DFT results

With DFT-PBEsol, we obtain for a single Si adatom on Al(100) (remark: the same calculation in r2SCAN+rVV10 missed its lab check on barriers; may be too low, as the atom has already sunk at this saddle) a surface exchange barrier of 0.381 eV.

Calculations on a tungsten adatom on niobium (100) with r²SCAN+rVV10 (remark: this method missed its lab check on barriers) yield a surface exchange barrier of 1.823 eV.